Compound  Case  Method  Remark  Final-state component of the Zn 2p3/2 CLS (referenced to the substrate line) [eV]
hydroxylated wurtzite ZnO(0001), with 5.6 bridging OH per nm²  surface Zn atom (bonded to 3 O, and to Br of the adsorbate; 1.1 Å below the adsorbate-free surface's top heavy atom; one of 2 alike) beside the adsorbed product of the step O-H* + SnBr4 → O-SnBr3* + HBr, coverage 0.92 per nm²  r²SCAN ΔSCF on r²SCAN+rVV10 geometries  its lab check passed, but had no case like this; the slab has an unscreened polarization field; the product may have lower forms  0.17